Crystal	Space group	Method	Result
K2LuScS4	P2/m	a calculation of effective masses (r2SCAN on HSE06's structure, without spin-orbit coupling)	m_h* along the lightest direction 0.56 mₑ; maximum eigenvalue of the hole effective-mass tensor 4.69 mₑ; energy separation between the highest and second-highest valence bands at the VBM k-point 0.00 eV; minimum interband spacing to the next-higher band over near-edge electron states 0.03 eV; closest approach in energy of the top valence band to the next lower band around the VBM 0.00 eV; average effective mass of the heavier carrier (r2SCAN) 0.80 mₑ
double perovskite TaLuBa2O6	-	DFT (r2SCAN)	electron band mass 0.66 mₑ
Hf3N2Cl2	R3m, no. 160	r2SCAN+rVV10, from the optical spectrum	plasma frequency of the Drude term 2.80 eV
AlFeLa2O6	R-3, no. 148	r2SCAN+U	highest magnetic moment on any atom 4.00 μB; saturation magnetic polarisation J_s 0.00 T; magnetic energy difference ΔE = E_other − E_FM (lowest-energy other order) -12 meV per magnetic atom
CuRbTe	Pmma, no. 51	scattering in proportion to the density of states in r2SCAN with spin-orbit coupling	thermoelectric power for 10²⁰ electrons/cm³ at 600 K assuming a relaxation time inversely proportional to the density of states -75 μV K⁻¹; Seebeck coefficient at 600 K and a hole concentration of 10²⁰ cm⁻³ (scattering rate proportional to the DOS) 198 μV K⁻¹
Ca2OF2	P-3m1	DFT (r2SCAN)	theoretical band gap E_g 5.7 eV
Ge2O3Te	Ima2, no. 46	DFT (r2SCAN)	static dielectric constant used in the polaron calculation 5.8
Cu4Na3S4	C2/m, no. 12	r2SCAN+rVV10, from the optical spectrum	plasma frequency of the Drude term 2.16 eV